| Formula | Space group | Case | Functional | Remark | Result |
|---|---|---|---|---|---|
| MoN2 | P63/mmc | +0.8% uniaxial strain along [1-100] | optB86b-vdW | - | calculated min. direct gap 1.261 eV |
| In4Se2S | R-3m | P = 1.5 GPa | HSE06+D3(BJ) | - | calculated energy gap 0.00 eV |
| Ba3RhO6 | C2/m | - | DFT-PBEsol | not the ground state | E_f -1.97 eV/atom |
| BaHfS3 | R-3c | - | DFT-PBEsol | doubtful | total (electronic + ionic) dielectric constant 66.1 |
| RhAs | P63/mmc | - | DFT (r2SCAN) | - | lowest Γ-point phonon frequency excluding acoustic modes (imaginary reported as negative) 67.35 cm^-1 |
| NiPd4Al5 | P4/mmm | - | DFT (LDA) | doubtful: it includes the strain energy of another functional's geometry | E_f -0.85 eV/atom |
| CsK2TlCl4 | P2/m | +2.4% (001) biaxial strain | DFT (r2SCAN) | - | unit-cell edge length a 8.114 angstrom; b-axis length 4.683 angstrom; length of lattice vector c 7.858 angstrom; crystallographic density Dx 3.299 g/cm³; mean distance to the closest neighbouring atom 3.209 angstrom; shortest center-to-vertex distance in the Tl coordination polyhedron 3.296 angstrom |
| BaMg2Se3 | Immm | - | DFT (r2SCAN) | - | frequency of the highest optical mode at Γ in the computed cell 289.6 cm^-1 |
| GaAl5Sb5As | Cm | - | hybrid DFT (HSE06) | - | CBM effective mass 0.20 m0 |
| Fr2ZnF4 | I4/mmm | - | HSEsol+SOC | - | calculated min. direct gap 6.499 eV; orientationally averaged effective hole mass (harmonic average) 1.783 m0; arithmetic mean of the Voigt and Reuss shear moduli 14.43 GPa; modulus of elasticity (Hill average) 37.43 GPa; second-order elastic constant C11 59.52 GPa; second-order elastic constant C12 28.40 GPa |
| Al7P3As4 | R3m | - | DFT-PBEsol | without LO-TO splitting | maximum zone-center phonon frequency (no LO-TO splitting) 451 cm^-1 |
| NiZnSn2O6 | R3 | - | DFT-PBEsol | - | lowest Γ-point phonon frequency excluding acoustic modes (imaginary reported as negative) 122.4 cm^-1 |
| Sc3CuZn3Si2 | P-62m | - | DFT-PBEsol | - | bulk modulus B 110 GPa |
| AgGaP2Se6 | C2 | - | HSE06+D3(BJ) | - | orientationally averaged effective hole mass (harmonic average) 0.546 m0; arithmetic mean of the Voigt and Reuss shear moduli 19.80 GPa; modulus of elasticity (Hill average) 50.22 GPa; frequency of the highest optical mode at Γ in the computed cell 497.3 cm^-1; Voigt-Reuss-Hill Poisson ratio ν_VRH 0.268 |
| Sr2AlAsO6 | Fm-3m | - | DFT (r2SCAN) | - | elastic-constant Debye temperature TD 717.6 K |
| MgZrCuZn | F-43m | - | WC | - | average DOS within approximately ±0.2 eV of the Fermi level 0.418 states/eV per atom; Fermi-surface average of vF 5.911 10⁵ m/s |